## KHgTlTe (F-43m), As substituting for Te, 1 in 8
r2SCANh results
cell spin magnetic moment: 1 Bohr magnetons
maximum site-projected spin moment: 0.270 Bohr magnetons

## trigonal ordered In0.875Ga0.125Te0.25Se0.75 (P3m1), neutral Va(In) (site 6 of 7), supercell of 48 atoms
DD-RSH-CAM results
remark: doubtful
cell spin magnetic moment: 0.500 Bohr magnetons
maximum site-projected spin moment: 0.038 Bohr magnetons

## tetragonal Y2CoAg (P4/mmm), Al(Co), 1 in every 8 substituted
DFT-r2SCAN results
remark: doubtful
cell spin magnetic moment: 5.019 Bohr magnetons

## monoclinic CaCr2O6 (C2/m), Sc(Ca), 1 in every 4 substituted
mTASK results
cell spin magnetic moment: 9 Bohr magnetons
maximum site-projected spin moment: 1.616 Bohr magnetons